DFT results

MACE-MPA-0 (machine-learned potential) predicts that Sn2Ge7Pb3 in P3m1 has a minimum optical phonon frequency ω_min at the Γ point (imaginary modes negative) of 17.18 cm-1.

PET-MAD-S 1.6 (machine-learned potential) gives anti-CdI2-type Ta2C ((0001)-plane biaxial strain: +2.4%, cell clamped out of plane) a minimum optical phonon frequency ω_min at the Γ point (imaginary modes negative) of 99.98 cm-1.

PET-MAD-S 1.6 (machine-learned potential) predicts that tetragonal Co1 Ni1 Si4 in P4/mmm, No. 123 ((001)-plane biaxial strain: +2%, cell clamped out of plane) has a minimum optical phonon frequency ω_min at the Γ point (imaginary modes negative) of 184.8 cm-1.

DFT (PBE) predicts that trigonal B1 N2 Sc1 in P3m1, No. 156 (remark: doubtful) has a minimum optical phonon frequency ω_min at the Γ point (imaginary modes negative) of 30.72 cm-1.